First-principles data

tetragonal CsSnIBr₂ (space group P4/mmm); revPBE (remark: doubtful: it includes the strain energy of another functional's geometry); energy of mixing ΔE_mix (reference states: CsSnI₃ and CsSnBr₃, both in space group Pm3̄m) 4.292 meV atom⁻¹